Computed values

Q: What does PET-OMat-S (machine-learned potential) give for orthorhombic Nb-Pt-Li compound Nb₂PtLi₃ in Pmm2, No. 25 (remark: doubtful: it relaxed to a cell whose proportions differ from the given one's by over 8%; without LO-TO splitting)?
A: The highest phonon wavenumber at q = 0 (without LO–TO splitting) is 454 cm^-1.

Task: estimate the SevenNet-l3i5 (machine-learned potential) result for hexagonal silver copper germanide (AgCu₆Ge) in P6̄m2, No. 187 (remark: without LO-TO splitting).
Answer: highest phonon wavenumber at q = 0 (without LO–TO splitting) 228 cm^-1

Task: estimate the PET-OMat-S (machine-learned potential) result for orthorhombic Ti-Nb-Mo-Co compound TiNbMoCo in Imm2, No. 44 (remark: without LO-TO splitting).
Answer: highest phonon wavenumber at q = 0 (without LO–TO splitting) 267 cm^-1

Task: estimate the HSE06 result for Zr2WGe2 in P4/mbm (remark: without LO-TO splitting).
Answer: highest phonon wavenumber at q = 0 (without LO–TO splitting) 303 cm^-1

Task: estimate the r2SCAN result for monoclinic Ag-Cu compound AgCu₅ in P2/m, No. 10 (remark: without LO-TO splitting).
Answer: highest phonon wavenumber at q = 0 (without LO–TO splitting) 255 cm^-1

Q: What does PET-OMat-S (machine-learned potential) give for rhombohedral scandium nickel tantalum oxide (ScNi₂TaO₆) in R3, No. 146 (remark: without LO-TO splitting)?
A: The highest phonon wavenumber at q = 0 (without LO–TO splitting) is 754 cm^-1.

Q: What does PET-OMat-S (machine-learned potential) give for monoclinic C₆HfMo₂V₄Zr in Pm, No. 6 (remark: without LO-TO splitting)?
A: The highest phonon wavenumber at q = 0 (without LO–TO splitting) is 698 cm^-1.

Q: What does r2SCAN give for rock-salt TiN in Fm-3m (remark: without LO-TO splitting)?
A: The highest phonon wavenumber at q = 0 (without LO–TO splitting) is 520 cm^-1.

Q: What does SevenNet-l3i5 (machine-learned potential) give for cubic La-Mn compound LaMn₂ in Fd3̄m, No. 227 (remark: not the ground state; without LO-TO splitting)?
A: The highest phonon wavenumber at q = 0 (without LO–TO splitting) is 155 cm^-1.

Task: estimate the PET-OMat-S (machine-learned potential) result for Zr4V5 in I4/mmm (remark: without LO-TO splitting).
Answer: highest phonon wavenumber at q = 0 (without LO–TO splitting) 287 cm^-1

Task: estimate the PBEsol result for hexagonal platinum hafnium germanide (Pt₆HfGe₄) in P6̄m2, No. 187 (remark: without LO-TO splitting).
Answer: highest phonon wavenumber at q = 0 (without LO–TO splitting) 286 cm^-1

Q: What does HSE06 give for hexagonal Se₂SiTa in P6₃/mmc, No. 194 (remark: without LO-TO splitting)?
A: The highest phonon wavenumber at q = 0 (without LO–TO splitting) is 294 cm^-1.

Q: What does PBEsol give for Pd2Si3 in P63/mmc (remark: without LO-TO splitting)?
A: The highest phonon wavenumber at q = 0 (without LO–TO splitting) is 330 cm^-1.

Q: What does MACE-MPA-0 (machine-learned potential) give for monoclinic V-Co compound V₃Co₂ in C2/c, No. 15 (remark: without LO-TO splitting)?
A: The highest phonon wavenumber at q = 0 (without LO–TO splitting) is 194 cm^-1.

Q: What does SevenNet-l3i5 (machine-learned potential) give for tetragonal Zr-Cu compound ZrCu₈ in I4/mmm, No. 139 (remark: without LO-TO splitting)?
A: The highest phonon wavenumber at q = 0 (without LO–TO splitting) is 208 cm^-1.

Q: What does vdW-DF give for rhombohedral zinc hafnium oxide (ZnHfO₃) in R3c, No. 161 (remark: without LO-TO splitting)?
A: The highest phonon wavenumber at q = 0 (without LO–TO splitting) is 725 cm^-1.